Computed values

* ZnInGaO4 (R3m), Mg substitutional on Zn (Mg_Zn), atoms exchanged with reservoirs of the pure elements: rev-vdW-DF2 with HSE06 band edges (remark: not checked against measurements) formation energy with Fermi level in mid gap -2.65 eV, most stable charge with Fermi level in mid gap 0.00 e
* methylated amorphous SiO2 (a model of SiOCH), with 2.8 Si-CH3 and 1.4 OH per nm², reaction O-H* + SiH2I2 → O-SiH2I* + HI at a full inhibitor layer of (dimethylamino)trimethylsilane (bound by SiMe3(NMe2) + H* → SiC3H9* + C2H7N; 0.7 per nm²), 1.45 nm² cell, gas at 10 Pa: transition-state theory on HSE06-D3(BJ)//r2SCAN+rVV10 (remark: not checked against measurements; one patch of a glass that a learned potential made; the slab may have a lower form; with estimated vibrations) Arrhenius activation energy of the reaction from the adsorbed state (400 °C) 1.44 eV, log10 of the rate constant of the reaction from the adsorbed state in s⁻¹ (400 °C) 1.3, log10 of the reverse rate constant in s⁻¹ (400 °C) 3.9, log10 of the rate constant of desorption of the gaseous product in s⁻¹ (400 °C) 12.3, log10 of the reaction probability per collision (400 °C) -10.7
* decomposition of surface-bound CHCOH to surface-bound CCOH and hydrogen adatom on Ru(10-11): rev-vdW-DF2 (remark: not checked against measurements) reaction energy (each species adsorbed separately) -0.17 eV
* monoclinic HfO2 (P21/c), vacancy of O next to a vacancy of O, charge -3, spin 1/2, on the O site with 4 Hf at a mean 2.20 Å and the O site with 4 Hf at a mean 2.20 Å, about Ci symmetry, nucleus: Hf with 6 O at 2.07 to 2.28 Å, with the most spin, mean of 2 alike: PBEsol on HSE06 geometries net spin on the atom (in its Voronoi cell) 0.109 electrons
* RuAl (Pm-3m), Re substitutional on Al (Re_Al): PBEsol (remark: not checked against measurements) formation energy relative to that of Re's most stable site (extreme Ru-rich limit, where a native defect costs no energy) 0.00 eV, formation energy relative to that of Re's most stable site (extreme Al-rich limit, where a native defect costs no energy) 0.00 eV, formation energy relative to that of Re's most stable site (chemical potentials midway between their two extremes) 0.00 eV
* clean (110) facet of Mo, reaction MoOF4 → MoF4* + O* at a full inhibitor layer of acetylacetone (enol) (bound by Hacac → C5H7O2* + ½ H2; 3.3 per nm²), A = 1.54 nm², P = 10 Pa: transition-state theory on optB88-vdW//r2SCAN+rVV10 (remark: not checked against measurements; each molecule is taken to wait as the bound ion; from a constrained structure, not a true saddle; the adsorbed precursor is ionized, so this holds only at about one per cell; with estimated vibrations) log10 of the rate constant of the reaction from the adsorbed state in s⁻¹ (400 °C) 0.4